First-principles data

According to DFT-HSE06, the (11-20) surface of SrLaPd2As2 (P-3m1) (8.6 Å film) (remark: doubtful: it includes the strain energy of another functional's geometry) has a surface energy σ of 1.1 J m-2.
According to optB88-vdW, monoclinic CdZn<sub>4</sub>Se<sub>2</sub>Te<sub>3</sub> (010) (Cm) (8.5 Å thick film) (remark: doubtful: it includes the strain energy of another functional's geometry) has a surface energy σ of 0.4 J m-2.
According to MEAM (force field), the (0001) surface of VPd3 (P63/mmc) (4.4 Å film) has a surface energy σ of 1.8 J m-2.
At the PET-OMAD-S (machine-learned potential) level, tetragonal Hf<sub>2</sub>Ti<sub>4</sub>In<sub>2</sub>C (101) (I4/mmm) (9.8 Å thick film) shows a surface energy σ of 1.6 J m-2.
At the DFT-PBEsol level, orthorhombic Ba<sub>2</sub>Cu<sub>3</sub>O<sub>5</sub> (010) (Immm) (3.9 Å thick film) shows a surface energy σ of 0.6 J m-2.
According to DFT-HSE06, hexagonal FrPbCO<sub>3</sub>F (11-20) (P-6m2) (10.8 Å thick film) (remark: doubtful: the cells may differ in a second way, such as a distortion that only some of them made, so their differences needn't come from the stated change) has a surface energy σ of 0.1 J m-2.
At the PBEsol+U level, monoclinic CuBiO<sub>3</sub> (001) (P2<sub>1</sub>/c) (8.4 Å thick film) (remark: doubtful: it includes the strain energy of another functional's geometry) shows a surface energy σ of 0.5 J m-2.
According to vdW-DF3-opt1, monoclinic V<sub>2</sub>Mo<sub>5</sub> (100) (C2/m) (9.6 Å thick film) (remark: doubtful: it includes the strain energy of another functional's geometry) has a surface energy σ of 3.5 J m-2.
According to HSE03, tetragonal NiCu<sub>2</sub>Al<sub>3</sub> (110) (P4/mmm) (10.4 Å thick film) (remark: doubtful: it includes the strain energy of another functional's geometry) has a surface energy σ of 1.2 J m-2.
At the TM level, rhombohedral HgGa<sub>4</sub>P<sub>4</sub>Se (11-20) (R3m) (7.8 Å thick film) (remark: doubtful: it includes the strain energy of another functional's geometry) shows a surface energy σ of 0.7 J m-2.
At the DFT-HSE06 level, the (100) surface of KSnH (Ama2) (9.3 Å film) shows a surface energy σ of 0.4 J m-2.
According to PET-OMat-S (machine-learned potential), the (100) surface of FeNi4 (C2/m) (7.1 Å film) has a surface energy σ of 2.4 J m-2.